{"compound": "KAgCl₃", "space_group": "R3̄c, #167", "method": "r2SCAN+rVV10", "formation energy [eV per atom]": -1.32}
{"compound": "Lu5Ir3", "space_group": "P63/mcm", "method": "r²SCAN", "volume [Å³ per atom]": 21.6}
{"compound": "RuAsSe", "space_group": "P2₁/c, #14", "method": "r2SCAN+rVV10", "magnetic moment [μB per atom]": 0.00}
{"compound": "K₂CdZnP₂", "space_group": "P6̄m2, #187", "method": "r²SCAN", "density [g/cm³]": 3.36, "energy above competing phases [meV/atom]": 36, "cohesive energy [eV/atom]": 2.34}